Q: What does r2SCAN+rVV10 give for IrCo3Ni (space group Cm)?
A: The density of states within about 0.4 eV of the Fermi level is 0.944 states/eV per atom, the spin polarisation near the Fermi level is -57.25 % and the largest spin moment on one atom is 2.033 μB.

Q: What does r2SCAN meta-GGA give for Co2Ni2GeSi3 (space group Pm)?
A: The density of states within about 0.4 eV of the Fermi level is 0.311 states/eV per atom.